First-principles data

crystal & case & functional & remark & gallium-71 quadrupolar coupling C_Q [MHz] & EFG tensor asymmetry \\
\hline
glassy InGaZnO$_{4}$ & Ga atom (with a share of the trapped electrons; neighbours O at 1.85, 1.88 and 1.94 Å; nearest metal In at 2.69 Å; 3.0 Å from the defect) at interstitial H (charge -1; as a hydroxyl; nearest metals Ga at 2.4 Å, Zn at 2.7 Å, In at 2.7 Å, Ga at 2.9 Å and Ga at 3.0 Å) & r²SCAN & such values missed their lab check; a learned potential made the glass; metals trap two of the electrons, and in HSE06 such forms are almost never as stable as charge +1; includes a lasting rearrangement of the glass & 19.1 & 0.43 \\